Simulation summary

HSE06 run on cubic Zn2Si (Fm-3m), -2% (001) biaxial strain finished: lowest zone-center optical phonon frequency (negative if imaginary) = 133.1 cm-1